Simulation summary

DFT-LDA predicts that Al substituting for B (4-fold site) in VB3 in C2/m (1 in 18) has a density of states within about 0.4 eV of the Fermi level of 0.221 states/eV per atom.
r2SCAN+rVV10 gives tetragonal RhCo$_{2}$Ni$_{3}$Al$_{6}$ in P4/mmm, #123 a density of states within about 0.4 eV of the Fermi level of 0.366 states/eV per atom, a spin polarisation near the Fermi level of 9.92 % and a largest spin moment on one atom of 0.815 μB.
BEEF-vdW gives substitutional Ta on the Fe site in linzhiite (iron disilicide) (on 1 of 8 sublattice sites) a density of states within about 0.4 eV of the Fermi level of 0.500 states/eV per atom.
BEEF-vdW predicts that a neutral missing Ca atom (site 2 of 3) in tetragonal SrCa$_{6}$Mg$_{2}$ in P4/mmm, #123 (36 atoms per supercell) has a density of states within about 0.4 eV of the Fermi level of 1.160 states/eV per atom.